Simulation summary

With HSE06 (relaxed in HSE06), we obtain for O interstitial in amorphous In-Ga-O (In:Ga = 3:1) (averaged over sites) (remark: a learned potential made the glass; not checked against measurements, and a related check on crystals missed) a transition level below conduction band (0/-1) of 0.14 eV, a transition level below conduction band (-1/-2) of 1.11 eV, a transition level above valence band (0/-2) of 1.69 eV, a transition level above valence band (0/-1) of 2.19 eV and a transition level above valence band (-1/-2) of 1.22 eV.